Computed values

At the r²SCAN level, PbLuCuSe3 (Cmcm) (remark: elastically unstable) shows a density ρ of 8.02 g/cm³. As measured, PbLuCuSe3 (orthorhombic) has a density of 8.09 g/cm³ (calculated from X-ray cell). According to r²SCAN, Cl2 F1 K1 Pd1 (P4/mmm, No. 123) has a splitting between the top valence band and the next same-spin band of 0.00 eV.